Computed values

One NH3 molecule in SiO2 in the amorphous state (single-cell bottleneck in a ring containing 12 silicon and 12 oxygen atoms, center-to-nearest-atom distance 2.2 Å in the pristine glass, closest approach 2.10 Å between H and O) was studied in rev-vdW-DF2 on r2SCAN+rVV10 geometries (remark: not checked against measurements; a learned potential made the glass; a lower path may be missing), where its barrier to permeation (highest point of the easiest path through the glass, relative to the free gas) equals 0.62 eV and its barrier to diffusion (highest point of the easiest path through the glass, relative to the lowest site) equals 1.36 eV.